Computed values

GGA-PBE gives AlSc2YN4 in Cmmm an enthalpy of formation of -1.56 eV/atom.
r²SCAN gives BiSbSeTe2 in R3m (remark: doubtful: it includes the strain energy of another functional's geometry) an enthalpy of formation of -0.25 eV/atom.
optB86b-vdW predicts that ZnLi2Si3 in P3m1 (remark: doubtful: it includes the strain energy of another functional's geometry) has an enthalpy of formation of -0.13 eV/atom.
LDA predicts that ordered Mg0.5Zn0.5O in R3m has an enthalpy of formation of -2.34 eV/atom.
PET-OMat-S (machine-learned potential) predicts that Ga3CoZn2Hf3 in P-6 has an enthalpy of formation of -0.36 eV/atom.
GGA-PBEsol gives ordered In0.5Ga0.5P in Cm an enthalpy of formation of -0.17 eV/atom.
r²SCAN predicts that Ag3Pd in P-6m2 has an enthalpy of formation of -0.03 eV/atom.
r2SCAN+rVV10 gives PdSe2 in Pa-3 (remark: doubtful: it includes the strain energy of another functional's geometry) an enthalpy of formation of -0.30 eV/atom.
GGA-PBEsol gives InAl3C3 in P-6m2 an enthalpy of formation of 0.32 eV/atom.
SevenNet-0 (machine-learned potential) gives a 2D slab of ordered Sn0.25Ge0.75C an enthalpy of formation of 1.23 eV/atom.
GGA-PBE predicts that tetragonal WSi2 has an enthalpy of formation of -0.33 eV/atom. As measured, it has a formation enthalpy of -22.4 kcal/mol (tetragonal).
GGA-PBEsol predicts that Bi8O8Te3Se in C2/m has an enthalpy of formation of -0.96 eV/atom.
GGA-PBEsol gives Sn3GeSe4 in R3m an enthalpy of formation of -0.38 eV/atom.
GGA-PBEsol gives Pb7MgS8 in P2/m an enthalpy of formation of -0.65 eV/atom.
MACE-MPA-0 (machine-learned potential) gives Sn3Hf3O2 in P-62m an enthalpy of formation of -1.41 eV/atom.
PW91 predicts that GaInAsSb in R3m (remark: doubtful: it includes the strain energy of another functional's geometry) has an enthalpy of formation of -0.21 eV/atom.
optB86b-vdW predicts that P2Se3 in C2/m (remark: doubtful: it includes the strain energy of another functional's geometry) has an enthalpy of formation of 0.00 eV/atom.
r2SCAN+rVV10 gives PbGe4C5 in R3m (remark: doubtful: it includes the strain energy of another functional's geometry) an enthalpy of formation of 0.62 eV/atom.
PBE+D3 predicts that a sheet of BiSbSe3 in R3m (1 layer) (remark: doubtful: it includes the strain energy of another functional's geometry) has an enthalpy of formation of -0.27 eV/atom.
GGA-PBE predicts that Nb2MoTaHfC5 in Imm2 has an enthalpy of formation of -0.57 eV/atom.
SevenNet-l3i5 (machine-learned potential) gives ordered Zr0.5Ti0.5N in C2/m an enthalpy of formation of -1.68 eV/atom.
GGA-PBEsol predicts that WNb4Ta3 in Pmmm has an enthalpy of formation of -0.01 eV/atom.
PBE+D3 predicts that Cd2Zn3MgO6 in Cm has an enthalpy of formation of -1.49 eV/atom.
PBE+D3(BJ) gives 2H-CdI2 in P-3m1 an enthalpy of formation of -0.88 eV/atom. When CdI2 (P-3m1) is measured, the formation enthalpy is -203 kJ/mol, or -0.701 eV/atom (CdI2 type).
LDA gives InAl2GaAs3Sb in Cm (remark: doubtful: it includes the strain energy of another functional's geometry) an enthalpy of formation of -0.30 eV/atom.
WC predicts that TiK4O4 in P-1 (remark: doubtful: it includes the strain energy of another functional's geometry) has an enthalpy of formation of -2.12 eV/atom.
GGA-PBE predicts that SnZrHf2Pb4O12 in Amm2 (remark: doubtful: it includes the strain energy of another functional's geometry) has an enthalpy of formation of -2.29 eV/atom.
PW91 predicts that HfTiN2 in Pmmn (remark: doubtful: it includes the strain energy of another functional's geometry) has an enthalpy of formation of -1.76 eV/atom.
PET-OMat-S (machine-learned potential) gives Mn4Co3NiAl4Si4 in P-43m an enthalpy of formation of -0.45 eV/atom.
PET-MAD-S 1.6+D3(BJ) (machine-learned potential) predicts that ordered ZnSe0.4Te0.6 in R3m has an enthalpy of formation of -0.66 eV/atom.
PET-MAD-S 1.6 (machine-learned potential) gives SnSe2 in Fd-3m an enthalpy of formation of -0.42 eV/atom. In experiments on SnSe2 (P-3m1), the formation enthalpy is -124.7 kJ/mol (298 K).
rVV10 predicts that PbGeSe2 in Pmc21 has an enthalpy of formation of -0.39 eV/atom.